DFT results

Calculations on an O atom (bonded to 3 Ga; 2.42 Å from the defect) at an O vacancy holding two H (charge 0; as two H on metals; the missing O was bonded to 1 In, 1 Ga and 1 Zn; nearest metals Zn at 2.6 Å, In at 2.6 Å, Ga at 2.7 Å, Zn at 2.9 Å and Zn at 3.2 Å) in amorphous InGaZnO4 of low density (5.53 g/cm³) with DFT (r2SCAN) (remark: not checked against measurements; a learned potential made the glass; with the core hole its sign may differ) yield an O 1s binding energy shift in the initial-state approximation, relative to the O mean in the pristine film of 0.28 eV and an initial-state ΔBE(O 1s) vs. the same atom without the defect of -0.12 eV.